At the r2SCAN+rVV10 level, neutral Liᵢ in ordered PbS₀.₄Se₀.₄Te₀.₂ in Cm (relative to the pure elements, supercell of 30 atoms) (remark: doubtful: it includes the strain energy of another functional's geometry) shows an energy of formation of -0.38 eV.
At the HSE06 level, neutral V_C (next to 2 Ta and 4 Ti) in ordered TiTa₀.₅Nb₀.₅C₂ in Pmmm (relative to the pure elements, supercell of 32 atoms) (remark: doubtful: it includes the strain energy of another functional's geometry) shows an energy of formation of 0.86 eV.
According to r2SCAN+SOC, neutral V_Ir in LaTi₂Ir₂ in I4/mmm (relative to the pure elements, supercell of 25 atoms) (remark: doubtful: it includes the strain energy of another functional's geometry) has an energy of formation of 4.10 eV.
According to PET-MAD-S 1.6 (machine-learned potential), neutral Ag_Bi in Cs₄Ag₂PBi in Amm2 (relative to the pure elements, supercell of 32 atoms) has an energy of formation of 2.53 eV.
At the r²SCAN level, neutral V_In (site 3 of 5) in In₅GaNAs₅ in P1 (relative to the pure elements, supercell of 24 atoms) (remark: doubtful) shows an energy of formation of 3.43 eV.
According to r²SCAN, neutral Te_Sc (13-fold site) in Sc₆CoTe₂ in P-62m (relative to the pure elements, supercell of 27 atoms) has an energy of formation of -0.29 eV.
At the r²SCAN level, neutral Nb_Ge in Nb₃Ge₂ in P4/mbm (in the germanium-rich limit, using a cell of 30 atoms) shows an energy of formation of 3.61 eV.
At the PBEsol level, neutral V_Sb in Ti₇Nb₃Ga₃Sb₃ in P-62m (relative to the pure elements, supercell of 32 atoms) shows an energy of formation of 3.67 eV.
According to r2SCAN+D3(BJ)-ATM, neutral V_Cs in CsHg₂InTe₄ in I222 (relative to the pure elements, supercell of 32 atoms) (remark: doubtful: it includes the strain energy of another functional's geometry) has an energy of formation of 4.32 eV.
According to PBEsol, neutral Feᵢ in EuFe₄Sb₁₂ in Im-3 (relative to the pure elements, supercell of 34 atoms) (remark: not the ground state) has an energy of formation of 0.46 eV.
According to HSE06, neutral Au_Sb in Pd₂AuSnSb in P3m1 (relative to the pure elements, supercell of 30 atoms) (remark: doubtful: it includes the strain energy of another functional's geometry) has an energy of formation of 0.29 eV.
At the mBEEF level, neutral Ti_Si in TiPtSi in P6₃mc (relative to the pure elements, supercell of 36 atoms) (remark: doubtful: it includes the strain energy of another functional's geometry) shows an energy of formation of 1.75 eV.
At the PBEsol level, neutral V_O (next to 2 Ga and 1 W) in Ga₂MnWO₈ in Cmmm (relative to the pure elements, supercell of 24 atoms) shows an energy of formation of 4.17 eV.
According to r2SCAN+D3(BJ), a neutral Ag vacancy in SrAg2Te2 in I4/mmm (25-atom cell, from the pure elements) (remark: doubtful: it includes the strain energy of another functional's geometry) has an energy of formation of 0.64 eV.
At the r2SCAN+rVV10 level, neutral V_Pt (next to 5 Se and 1 Te) in ordered PtS₀.₂₅SeTe₀.₇₅ in Cm (relative to the pure elements, supercell of 24 atoms) shows an energy of formation of 2.59 eV.
At the rVV10 level, neutral Ge_Ru in RuCo₃Ge₃Si in R3 (relative to the pure elements, supercell of 32 atoms) (remark: doubtful: it includes the strain energy of another functional's geometry) shows an energy of formation of 3.36 eV.